Calculated properties

ZnGaNO [Pca2_1], +1.5% uniaxial strain parallel to [100] / GGA-PBEsol / hole conductivity effective mass (directional harmonic mean): 0.423 m_e / E(ε) − E(0): 1.583 meV/atom / uniaxial stress (tension positive): 3.053 GPa
SrPdO3 [P6_3/mmc] / r2SCAN meta-GGA / hole conductivity effective mass (directional harmonic mean): 2.143 m_e
Sr6AsP2At3 [C2/m], +2% uniaxial strain along [100] / GGA-PBEsol (remark: doubtful) / hole conductivity effective mass (directional harmonic mean): 0.583 m_e
CdInBr3 [Pnma] / r2SCAN+rVV10 / hole conductivity effective mass (directional harmonic mean): 2.508 m_e
GaBr2I [C2/m], at 4 GPa / r2SCAN meta-GGA (remark: doubtful) / hole conductivity effective mass (directional harmonic mean): 1.274 m_e
CuV2O6 (copper metavanadate) [P-1], -2% uniaxial strain parallel to [001] / HISS (remark: doubtful) / hole conductivity effective mass (directional harmonic mean): 2.775 m_e
Na2ZnSnSe4 [I-42m] / GGA-PBEsol / hole conductivity effective mass (directional harmonic mean): 0.588 m_e / modulus of rigidity (Hill average): 12.57 GPa / Hill-averaged Young's modulus: 32.98 GPa / C11: 38.64 GPa / C12: 28.96 GPa
C8H4P2 [P21/c] / DFT-LDA / hole conductivity effective mass (directional harmonic mean): 1.614 m_e
tetragonal scheelite lutetium niobate, biaxially strained by +2.4% in the (001) plane, cell otherwise fixed / HSE06 hybrid DFT (remark: doubtful) / hole conductivity effective mass (directional harmonic mean): 2.182 m_e
Li2YScSe4 [P2/m] / GGA-PBEsol / hole conductivity effective mass (directional harmonic mean): 0.536 m_e / modulus of rigidity (Hill average): 31.11 GPa / Hill-averaged Young's modulus: 76.94 GPa / VRH Poisson's ratio: 0.237 / polycrystalline longitudinal elastic wave velocity v_l: 4.445 km s⁻¹
CO2 [R-3c], at 0.5 GPa / r2SCAN+D3(BJ) (remark: doubtful) / hole conductivity effective mass (directional harmonic mean): 4.339 m_e
C6H4ClNO [P2_1] / DFT-LDA (remark: doubtful) / hole conductivity effective mass (directional harmonic mean): 2.560 m_e
TeAsI [P21/m] / rev-vdW-DF2 / hole conductivity effective mass (directional harmonic mean): 0.496 m_e
chalcopyrite cadmium tin phosphide [I-42d], shear strain of +3.6% between the [110] and [001] directions / DFT-LDA (remark: doubtful: the gap is so narrow that the bands may be inverted) / hole conductivity effective mass (directional harmonic mean): 0.069 m_e
KSc2NbO6 [R3] / r2SCAN meta-GGA (remark: doubtful) / hole conductivity effective mass (directional harmonic mean): 2.021 m_e
BaZn2Si2O7 [Cmcm], shear strain of +4.5% between the [100] and [001] directions / GLLB-SC / hole conductivity effective mass (directional harmonic mean): 2.724 m_e
BeK2F4 [I-42m] / GGA-PBEsol (remark: doubtful) / hole conductivity effective mass (directional harmonic mean): 7.121 m_e
C18H16S2 [P2_1/c], external pressure of 4.5 GPa / optB88-vdW (remark: doubtful) / hole conductivity effective mass (directional harmonic mean): 2.633 m_e
21R-silicon carbide / GFN1-xTB (tight binding) / hole conductivity effective mass (directional harmonic mean): 0.885 m_e; vs lab value: SiC (4H, P63mc): hole mass = 1 m_e (density-of-states)
BiAlB2O6 [C2], shear strain of +2.25% between the [100] and [010] directions / DFT-LDA (remark: doubtful) / hole conductivity effective mass (directional harmonic mean): 1.932 m_e
AlBNP [C2/m], using the GaBNP cell parameters / MGGAC (remark: doubtful) / hole conductivity effective mass (directional harmonic mean): 0.623 m_e
BaBi2Sc2Se7 [R32] / GGA-PBEsol / hole conductivity effective mass (directional harmonic mean): 2.682 m_e
Li4CdN2 [C2/m], (0001) plane strained biaxially by +2.4% / r2SCAN+D4 / hole conductivity effective mass (directional harmonic mean): 1.200 m_e / median optical transition energy E_med: 4.104 eV / E(ε) − E(0): 5.546 meV/atom / direction-averaged in-plane stress σ_ip (positive for tension): 3.272 GPa
Tl3SeO3F3 [R3m] / AK13 (remark: doubtful) / hole conductivity effective mass (directional harmonic mean): 2.921 m_e
Li2HCl [R-3m], +1% biaxial strain in the (0001) plane / GGA-PBEsol / hole conductivity effective mass (directional harmonic mean): 0.752 m_e / E(ε) − E(0): 0.297 meV/atom / direction-averaged in-plane stress σ_ip (positive for tension): 0.861 GPa
Y3Lu3Ta2O14 [C2] / r2SCAN+rVV10 / hole conductivity effective mass (directional harmonic mean): 1.760 m_e
CH4P2O [P-42_1m], external pressure of 3 GPa / rVV10 / hole conductivity effective mass (directional harmonic mean): 1.026 m_e
CsAgAu2Se2 [C2/m], (001) plane strained biaxially by -1.6% / GGA-PBEsol / hole conductivity effective mass (directional harmonic mean): 0.407 m_e / E(ε) − E(0): 1.046 meV/atom / direction-averaged in-plane stress σ_ip (positive for tension): -0.352 GPa
C10H10Br2N2Pd [C2/m], (100) plane strained biaxially by -2% / r2SCAN+rVV10 (remark: doubtful) / hole conductivity effective mass (directional harmonic mean): 3.150 m_e
ordered IrAsTe0.25S0.75 [R3] / GGA-PBEsol / hole conductivity effective mass (directional harmonic mean): 0.536 m_e / modulus of rigidity (Hill average): 108.0 GPa / Hill-averaged Young's modulus: 269.6 GPa / C11: 326.8 GPa / C12: 115.0 GPa
ordered Sn0.125Ge0.125Si0.75 [I-4] / TASK / hole conductivity effective mass (directional harmonic mean): 0.189 m_e
Sc2PbZrO6 [R3] / BLYP / hole conductivity effective mass (directional harmonic mean): 6.830 m_e